Simulation summary

crystal; symmetry; system; theory; remark; result
Ba2AgAuSb2; P-6m2, no. 187; antimony-site germanium (GeSb) (next to 3 Ag), 1 in every 8 substituted; HSE06; -; density of states within about 0.4 eV of the Fermi level 0.193 states/eV per atom
IrNiO4; I41md, no. 109; -; r2SCAN; -; "density of states within about 0.4 eV of the Fermi level 0.455 states/eV per atom; spin polarisation near the Fermi level 15.61 %; largest spin moment on one atom 1.098 μB"
TaV5C6; C2/m, no. 12; -; SG4; -; density of states within about 0.4 eV of the Fermi level 0.552 states/eV per atom
MgFe2Pd9; P4/mmm, no. 123; -; r2SCAN; -; "density of states within about 0.4 eV of the Fermi level 0.689 states/eV per atom; spin polarisation near the Fermi level -27.36 %; largest spin moment on one atom 3.447 μB"
HfZr3CN3; P4mm, no. 99; zirconium-site tungsten (WZr) (next to 6 N), 1 in every 12 substituted; r2SCAN+SOC; -; density of states within about 0.4 eV of the Fermi level 0.288 states/eV per atom
hcp Mg; P63/mmc; Pb substituting for Mg, 1 in 36; r2SCAN; -; density of states within about 0.4 eV of the Fermi level 0.344 states/eV per atom
MgZrGa2; P4/mmm, no. 123; -; MS0; -; density of states within about 0.4 eV of the Fermi level 0.324 states/eV per atom
Ru2CuAl3; P4/mmm; -; AM05; doubtful: the average over energy may be far from the value at the Fermi level itself, and can even change the other way; density of states within about 0.4 eV of the Fermi level 0.406 states/eV per atom
V5Cr; Cmmm; -; M11-L; -; density of states within about 0.4 eV of the Fermi level 1.334 states/eV per atom
CaMg4Rh; Pmma; neutral Mg vacancy (5-fold site), 24-atom cell; optB86b-vdW; -; density of states within about 0.4 eV of the Fermi level 0.535 states/eV per atom
InGaB2P4; Amm2; -; PBEsol; -; density of states within about 0.4 eV of the Fermi level 0.045 states/eV per atom
2H-NbS2; -; -; vdW-DF3-opt1; -; density of states within about 0.4 eV of the Fermi level 0.719 states/eV per atom
CoAl4; I4/mmm; -; HSEsol; -; density of states within about 0.4 eV of the Fermi level 0.294 states/eV per atom
Fe25Ir2; R3m; far pair; PBEsol; doubtful; "density of states within about 0.4 eV of the Fermi level 1.439 states/eV per atom; spin polarisation near the Fermi level 1.10 %; net spin moment of the cell 0.210 μB; largest spin moment on one atom 1.153 μB"
Hf4ZrSe5Te5; P3m1; neutral Hf vacancy (site 2 of 4), 45-atom cell; r2SCAN+rVV10; -; density of states within about 0.4 eV of the Fermi level 0.184 states/eV per atom
Cr3As; Pm-3n, no. 223; neutral chromium-on-arsenic antisite (CrAs), 32 atoms per supercell; BLYP; -; density of states within about 0.4 eV of the Fermi level 0.919 states/eV per atom